Computed values

r2SCAN meta-GGA run on B2 GaCo, +3% biaxial strain in the (111) plane, other dimensions held (remark: without LO-TO splitting) finished: highest optical phonon frequency at Γ = 238 1/cm